DFT results

AcPtSi3 [I4mm]
functional: PBEsol
calculated E_gap: 0.00 eV

MgRuGe [I4mm]
functional: r2SCAN
calculated E_gap: 0.00 eV

tetragonal GeO2
functional: PBE0
calculated E_gap: 4.55 eV
experiment: band gap 4.68 eV (rutile)

InHBr2 [Immm]
functional: r2SCAN
calculated E_gap: 2.33 eV